Calculated properties

[r²SCAN] TiAl3-type InPd3 in No. 139: planar-surface αs = 36 %, quasi-static Q_LSPR (−ε1/ε2) at 800 nm = 0.23, reflectance (800 nm) = 63 %, visible light transmittance of a film 10 nm thick = 25 %
[r2SCAN+rVV10] PdSe2Te3 in No. 164: formation enthalpy = -0.17 eV/atom
[r2SCAN+rVV10] Cl6RbSb in No. 15: highest Γ-point phonon frequency without LO–TO splitting = 354 cm^-1, wavenumber of the most intense Raman band in the 120–400 cm⁻¹ region = 323 cm^-1, Raman efficiency of the most intense line between 120 and 400 cm⁻¹ = 1215.7 10⁻⁹ per cm and steradian, total Raman dS/dΩ (non-LO modes, 120–400 cm⁻¹) = 1775.4 10⁻⁹ per cm and steradian, Raman area ratio A_peak/A_total (strongest peak within 120–400 cm⁻¹ over full spectrum) = 65 %
[r²SCAN] Ga2PtYb in No. 63: volume = 18.3 Å³/atom
[optB88-vdW] Bi2HgPo2Te2 in No. 166: magnetic moment per atom = 0.00 μB/atom
[r²SCAN] Br3OW in No. 71: volume = 26.9 Å³/atom
[r²SCAN] B6Co6Ni6Pu in No. 166: largest site-resolved magnetic moment = 4.83 μB, magnetization = 0.09 T, unsigned degree of spin polarisation at EF = 42 %, E(lowest non-FM order) − E(FM) = 13 meV per magnetic atom
[HSE] B2BaO6Si in No. 148: magnetic moment per atom = 0.00 μB/atom